With DFT-HSE06, we obtain for magnesium-site bismuth (Bi$_\text{Mg}$) in Mg$_3$CdTe$_4$ in P-43m (atomically ordered alloy) a distance from the Bi atom to its nearest neighbour, Te (charge 0) of 3.01 Å, a displacement of the Bi atom from the lattice site (charge 0) of 0.78 Å, a distance from the Bi atom to its nearest neighbour, Te (charge -1) of 3.03 Å and a displacement of the Bi atom from the lattice site (charge -1) of 1.06 Å.
With DFT-HSE06, we obtain for a substitutional bismuth dopant (Bi$_\text{Te}$) in Te-I a distance from the Bi atom to its nearest neighbour, Te (charge -1) of 2.94 Å and a displacement of the Bi atom from the lattice site (charge -1) of 0.20 Å.